When a surface Mo atom (bonded to 10 Mo, and to S of the adsorbate; level with the adsorbate-free surface's top heavy atom; one of 2 alike) beside reacted SO2 (split into 2 × O (on Mo) and S (on Mo)) on bare Mo(110) surface (coverage 0.89 per nm²) is calculated with r²SCAN+rVV10 (remark: other products may be lower), the shortest Mo–Mo bond is 2.65 Å, the maximum Mo–Mo bond length is 3.34 Å and the bond length between surface Mo and adsorbate S is 2.38 Å.